Computed values

Task: estimate the r2SCAN on r2SCAN+rVV10 geometries result for hexagonal 2H-WSe2 (P63/mmc) with W sites 2% occupied by V (3.2×10²⁰ dopants/cm³) (layered crystal in bulk form, neutral dopant superlattice, r2SCAN+rVV10 cell parameters of the undoped host, SOC excluded) (remark: not checked against measurements).
Answer: Fermi level below the valence band edge (undoped host with as many holes in rigid bands) 0.200 eV and density of states at the Fermi level (undoped host with as many holes in rigid bands) 2.5e+21 per eV per cm³

Q: What does TASK on r2SCAN+rVV10 geometries give for 2H-WS2 (P63/mmc) with N on 2.08% of the S sites (7.7×10²⁰ cm⁻³) (bulk layered crystal, periodic array of neutral dopants, at the undoped r2SCAN+rVV10 lattice, no spin-orbit coupling) (remark: not checked against measurements)?
A: The Fermi level below the valence band edge (undoped host with as many holes in rigid bands) is 0.441 eV and the density of states at the Fermi level (undoped host with as many holes in rigid bands) is 3e+21 per eV per cm³.

Q: What does HSE06 on r2SCAN geometries give for Ge (Fd-3m) with In on 1.56% of the Ge sites (6.8×10²⁰ cm⁻³) (periodic array of neutral dopants, at the undoped r2SCAN lattice, no spin-orbit coupling, conduction band edge taken at L) (remark: not checked against measurements)?
A: The Fermi level below the valence band edge (undoped host with as many holes in rigid bands) is 0.322 eV and the density of states at the Fermi level (undoped host with as many holes in rigid bands) is 3.4e+21 per eV per cm³.

Task: estimate the TASK on r2SCAN geometries result for Zn-doped InAs (F-43m, 6.6×10²⁰ cm⁻³, 3.7% of In sites substituted) (ordered neutral dopants, r2SCAN+rVV10 lattice parameters of the pristine host, spin-orbit coupling neglected) (remark: not checked against measurements).
Answer: Fermi level below the valence band edge (undoped host with as many holes in rigid bands) 0.210 eV and density of states at the Fermi level (undoped host with as many holes in rigid bands) 4.9e+21 per eV per cm³